DFT results

compound, symmetry, method, single-crystal elastic constant C11 [GPa], single-crystal elastic constant C12 [GPa], single-crystal elastic constant C13 [GPa], single-crystal elastic constant C33 [GPa], single-crystal elastic constant C44 [GPa], single-crystal elastic constant C15 [GPa]
trigonal SrZrTeO6, P-31c, r2SCAN, 220, 113, 53.0, 93.2, 40.4, 14.0